First-principles data

Calculations on cleavage through a sheet of Fe on Co sites in the (111) plane of cobalt disilicide (CoSi<sub>2</sub>) (Fm-3m) (fluorite-type structure, 2.05 Fe per nm² or 1 per 4 primitive cells of the plane, neutral cell, cut between atomic planes 1.53 Å apart, with Si outermost on both sides) with DFT (r2SCAN) yield an unrelaxed W<sub>sep</sub> at large separation of 3.421 J m⁻².

Calculations on cleavage through a sheet of interstitial H in the (01-12) plane of LiTaO3 (R3c) (LiNbO3-type structure, 7.12 H per nm² or 2 per primitive cell of the plane, neutral cell, cut between atomic planes 1.03 Å apart, with Li outermost on one side and O on the other) with DFT (r2SCAN) (remark: may depend on the slab's thickness) yield an unrelaxed W<sub>sep</sub> at large separation of 2.360 J m⁻².

With DFT (r2SCAN), we obtain for cleavage through a sheet of interstitial H in the (110) plane of niobium (Nb) (Im-3m) (3.24 H per nm² or 1 per 4 primitive cells of the plane, neutral cell, cut between atomic planes 2.34 Å apart) an unrelaxed E<sub>sep</sub> (opening δ = 0.25 Å) of 0.242 J m⁻², an unrelaxed E<sub>sep</sub> (opening δ = 0.45 Å) of 0.682 J m⁻², an unrelaxed E<sub>sep</sub> (opening δ = 0.65 Å) of 1.212 J m⁻², an unrelaxed E<sub>sep</sub> (opening δ = 0.9 Å) of 1.884 J m⁻², an unrelaxed E<sub>sep</sub> (opening δ = 1.4 Å) of 2.983 J m⁻² and an unrelaxed E<sub>sep</sub> (opening δ = 2.2 Å) of 3.925 J m⁻².

With DFT (r2SCAN), we obtain for cleavage through a sheet of Li on Ir sites in the (111) plane of iridium (Ir) (Fm-3m) (3.91 Li per nm² or 1 per 4 primitive cells of the plane, neutral cell, cut between atomic planes 2.22 Å apart) an unrelaxed W<sub>sep</sub> at large separation of 5.214 J m⁻².